Calculated properties

Rb₂S₄W (space group Pnma, No. 62), at 300 kelvin; r²SCAN+rVV10; cubic anharmonic force as a percentage of the harmonic force at classical thermal displacements 18; % of heat-carrying phonon scattering from 4ph processes 23; percentage of κ_lat carried by phonon coherences 31
Ti2Ge3Si (space group Pmma); r2SCAN meta-GGA; square root of the a-axis mean-square displacement of Ti at 298 K 0.064 Å; √⟨u_b²⟩ of Ti at 298 K 0.063 Å; √⟨u_c²⟩ of Ti at 298 K 0.066 Å; square root of the a-axis mean-square displacement of Ge at 298 K 0.064 Å; √⟨u_b²⟩ of Ge at 298 K 0.069 Å; √⟨u_c²⟩ of Ge at 298 K 0.081 Å
ScNbNi2Sn2 (space group R3m); r2SCAN meta-GGA (remark: signs depend on the cell's orientation); frequency-doubling coefficient d33 290 pm/V; frequency-doubling coefficient d31 -69.0 pm/V; frequency-doubling coefficient d22 4.02 pm/V
Ca₂Hf₇O₁₆ (space group R3̄, No. 148); r2SCAN meta-GGA; low-frequency dielectric constant 18.5
F₆Hg₃S₂V (space group C2/m, No. 12), at 300 kelvin; r²SCAN+U+rVV10; median MFP of heat-carrying phonons 9.9 nm; median vg (heat carriers) 1.4 km/s; median lifetime of heat-carrying phonons 7.9 ps
Ca₅Ge₃O₁₁ (space group P1̄, No. 2), valence-band holes; HSE06 + SOC; 300 K Seebeck coefficient when doped to 1e+18 carriers per cubic centimeter 678 μV/K; 300 K Seebeck coefficient when doped to 1e+19 carriers per cubic centimeter 479 μV/K; 300 K Seebeck coefficient when doped to 1e+20 carriers per cubic centimeter 282 μV/K; 300 K Seebeck coefficient when doped to 1e+21 carriers per cubic centimeter 92 μV/K
Sn6SiO8 (space group F-43m), electrons; HSE06 + SOC; 300 K Seebeck coefficient when doped to 1e+18 carriers per cubic centimeter -516 μV/K; 300 K Seebeck coefficient when doped to 1e+19 carriers per cubic centimeter -320 μV/K; 300 K Seebeck coefficient when doped to 1e+20 carriers per cubic centimeter -141 μV/K; 300 K Seebeck coefficient when doped to 1e+21 carriers per cubic centimeter -37 μV/K
O₆Sb₂W (space group P1̄, No. 2); r2SCAN meta-GGA; low-frequency dielectric constant 38.5
I₁₂MnSe₂ (space group C2/m, No. 12); r²SCAN+U+rVV10; formation enthalpy -0.07 eV atom⁻¹
Ge₅Si₁₁ (space group P1, No. 1); HSE06 + SOC; intrinsic thermopower at 600 K with a scattering rate proportional to the density of states 122 μV/K; intrinsic thermopower at 900 K with a scattering rate proportional to the density of states 87 μV/K
InSbSe₃ (space group Cmc2₁, No. 36); r²SCAN + SOC (remark: The undoped crystal's own electrons and holes change the coefficient by 10 μV/K or more up to 10¹⁸ per cm³ at 600 K and up to 10¹⁹ at 900 K, and the second set's often at heavier doping and lower temperature too. Those values, of which some even have their sign reversed, hang on the gap, and on giving electrons and holes the same relaxation time. r2SCAN usually makes a gap too narrow. HSE06 gives these bands a gap of 0.58 eV); relaxation-time-normalized electrical conductivity of the undoped crystal parallel to the a axis at 300 K 0.00076 ×10¹⁸ per Ω m s; relaxation-time-normalized electrical conductivity of the undoped crystal parallel to the a axis at 600 K 0.11 ×10¹⁸ per Ω m s; relaxation-time-normalized electrical conductivity of the undoped crystal parallel to the a axis at 900 K 0.87 ×10¹⁸ per Ω m s; undoped electrical conductivity over relaxation time along the b axis at 300 K 0.00038 ×10¹⁸ per Ω m s; undoped electrical conductivity over relaxation time along the b axis at 600 K 0.042 ×10¹⁸ per Ω m s; undoped electrical conductivity over relaxation time along the b axis at 900 K 0.27 ×10¹⁸ per Ω m s
FNaO₄SZn (space group C2/c, No. 15), electrons as charge carriers; r²SCAN + SOC; 300 K Seebeck coefficient when doped to 1e+18 carriers per cubic centimeter -407 μV/K; 300 K Seebeck coefficient when doped to 1e+19 carriers per cubic centimeter -216 μV/K; 300 K Seebeck coefficient when doped to 1e+20 carriers per cubic centimeter -70 μV/K